Computed values

When K2PdS2 in Cmc21 is calculated with PET-OMat-S (machine-learned potential), the enthalpy of formation is -0.91 eV atom⁻¹.